First-principles data

We ran r2SCAN+D3(BJ)-ATM on Zr3TiMoC5 (Cm) and found that its density of states within about 0.4 eV of the Fermi level is 0.227 states/eV per atom.

When Ge3 Ta4 V1 (I4/mcm, No. 140) is calculated with hybrid DFT (HSE06), the density of states within about 0.4 eV of the Fermi level is 0.376 states/eV per atom.